First-principles data

Task: estimate the DD-PBE0 on HSE06 geometries result for a complex of interstitial F and a vanadium dopant on a Si site in 4H-SiC [P6₃mc] (4H polytype, charge +1, spin 1/2, on the quasi-cubic site of Si, about C1 symmetry, nucleus: Si with 4 C at 1.87 to 1.89 Å, 3.22 Å from the atom with the most spin) (remark: the isotropic part lacks core polarization).
Answer: ²⁹Si Fermi contact term -9.03 MHz and anisotropic HF interaction constant b for ²⁹Si (defined by A∥ = a + 2b) -0.51 MHz